Within DFT (PBE), fcc calcium is found to have a density of states within about 0.4 eV of the Fermi energy of 1.175 states/eV per atom, a direction-averaged Drude plasma frequency of 4.225 eV and a directionally averaged resistivity–mean free path product of 12.12 10⁻¹⁶ Ω m².
indium (001) [I4/mmm, #139] (film thickness 6.5 Å) was studied in DFT (PBE) (remark: doubtful), where its density of states within about 0.2 eV of the Fermi energy equals 0.579 states/eV per atom.